DFT results

Formula, Case, Theory, Remark, Result
O vacancy with 2 N in place of 2 O beside it near the interface of orthorhombic HfO2(100) on amorphous SiO2, depth into orthorhombic HfO2 from interface 1: 0.3 Å, HSE, one site in one model, "net spin magnetic moment in charge state +3 1 μB; largest atomic Hirshfeld spin population, on N, charge state +3 0.56 μB"
bulk CdTe (F-43m) in which 3.12% of the cadmium sites are occupied by indium (impurity density 4.5×10²⁰ cm⁻³), "periodic dopant array, charge state q = 0, cell fixed to the undoped r2SCAN+rVV10 lattice, no SOC", TASK on r²SCAN geometries, not checked against measurements; its carriers are neither clearly free nor bound, "VBM energy of the doped crystal relative to the pristine VBM, after alignment at the host cores -0.011 eV; remaining spectral weight at the top of the valence band 100 %; projection of the VBM state onto In 0.2 %; valence band edge spin splitting (minority minus majority) 0.011 eV"